Task: estimate the r2SCAN+rVV10 result for monoclinic Co$_{2}$ZnSe$_{4}$ (C2/m, #12).
Answer: crystal density 6.69 g/cm³, formation energy ΔE$_{cp}$ relative to the most competing phases 143 meV/atom and cohesive energy 3.55 eV/atom

Q: What does r²SCAN give for monoclinic Mo$_{2}$Hf$_{2}$C$_{3}$ (C2/m, #12)?
A: The crystal density is 10.91 g/cm³, the formation energy ΔE$_{cp}$ relative to the most competing phases is 43 meV/atom, the cohesive energy is 7.32 eV/atom and the DOS at E$_{F}$ is 0.39 per eV per atom.

Task: estimate the r²SCAN result for hexagonal Mg$_{7}$Si$_{2}$B$_{10}$ (P$\bar{6}$m2, #187).
Answer: crystal density 2.60 g/cm³, formation energy ΔE$_{cp}$ relative to the most competing phases 77 meV/atom, cohesive energy 4.49 eV/atom and DOS at E$_{F}$ 0.20 per eV per atom

Task: estimate the r²SCAN result for α-KNO$_{3}$ (Pnma, #62).
Answer: crystal density 2.16 g/cm³, formation energy ΔE$_{cp}$ relative to the most competing phases -145 meV/atom and cohesive energy 3.87 eV/atom
Measurements on it find a density of 2.109 g/cm³ (α, orthorhombic, G0_2) and a cohesive energy of 1804.1 kJ/mol (enthalpy of atomisation at 298.15 K).

Task: estimate the r²SCAN result for YAl2 (P6/mmm).
Answer: crystal density 3.76 g/cm³, cohesive energy 4.31 eV/atom and DOS at E$_{F}$ 0.397 per eV per atom
Experiment gives YAl2 (Fd-3m) a density of 3.933 g/cm³ (X-ray density).

Task: estimate the r²SCAN result for cubic Be$_{11}$Co$_{2}$ (I$\bar{4}$3m, #217).
Answer: crystal density 3.31 g/cm³, formation energy ΔE$_{cp}$ relative to the most competing phases -3 meV/atom, cohesive energy 4.08 eV/atom and DOS at E$_{F}$ 0.35 per eV per atom

Q: What does r²SCAN give for BaPd3Sb4 (Cmcm)?
A: The crystal density is 7.53 g/cm³, the formation energy ΔE$_{cp}$ relative to the most competing phases is 107 meV/atom, the cohesive energy is 3.63 eV/atom and the DOS at E$_{F}$ is 0.39 per eV per atom.

Task: estimate the r2SCAN+rVV10 result for orthorhombic In$_{2}$GeO$_{2}$N$_{2}$ (Imma, #74).
Answer: crystal density 7.03 g/cm³, formation energy ΔE$_{cp}$ relative to the most competing phases 169 meV/atom and cohesive energy 4.36 eV/atom

Task: estimate the r²SCAN result for monoclinic RuCo$_{3}$B$_{4}$ (Pm, #6).
Answer: crystal density 8.16 g/cm³, formation energy ΔE$_{cp}$ relative to the most competing phases 65 meV/atom, cohesive energy 5.89 eV/atom and DOS at E$_{F}$ 0.39 per eV per atom

Task: estimate the r2SCAN+rVV10 result for orthorhombic Pd$_{2}$P$_{3}$S (Pbcn, #60).
Answer: crystal density 5.37 g/cm³, formation energy ΔE$_{cp}$ relative to the most competing phases 9 meV/atom and cohesive energy 4.26 eV/atom

Task: estimate the r2SCAN+U result for monoclinic NiCsO$_{2}$ (C2/m, #12).
Answer: crystal density 4.24 g/cm³ and formation energy ΔE$_{cp}$ relative to the most competing phases 5 meV/atom

Task: estimate the r²SCAN result for hexagonal TaTi$_{2}$O$_{3}$ (P$\bar{6}$, #174).
Answer: crystal density 8.28 g/cm³, formation energy ΔE$_{cp}$ relative to the most competing phases 257 meV/atom, cohesive energy 6.69 eV/atom and DOS at E$_{F}$ 0.39 per eV per atom

Q: What does r2SCAN+rVV10 give for TiNbS4 (P-3m1)?
A: The crystal density is 3.85 g/cm³, the formation energy ΔE$_{cp}$ relative to the most competing phases is 21 meV/atom, the cohesive energy is 5.35 eV/atom and the DOS at E$_{F}$ is 0.39 per eV per atom.

Task: estimate the r²SCAN result for monoclinic SnCu$_{2}$CaO$_{4}$ (C2/m, #12).
Answer: crystal density 5.11 g/cm³, formation energy ΔE$_{cp}$ relative to the most competing phases 50 meV/atom and cohesive energy 4.75 eV/atom

Task: estimate the r²SCAN result for NaSr6Mg23 (Fm-3m).
Answer: crystal density 2.16 g/cm³, formation energy ΔE$_{cp}$ relative to the most competing phases 27 meV/atom, cohesive energy 1.76 eV/atom and DOS at E$_{F}$ 0.53 per eV per atom

Q: What does r²SCAN give for V2RhIr (Amm2)?
A: The crystal density is 12.20 g/cm³, the formation energy ΔE$_{cp}$ relative to the most competing phases is -2 meV/atom, the cohesive energy is 6.01 eV/atom and the DOS at E$_{F}$ is 0.39 per eV per atom.